Simulation summary

Compound; Method; Remark; Neutral defect formation energy (solid arsenic and solid selenium references) [eV]
As on Se's site in free-standing monolayer GaSe; r2SCAN+rVV10; not checked against measurements; 1.80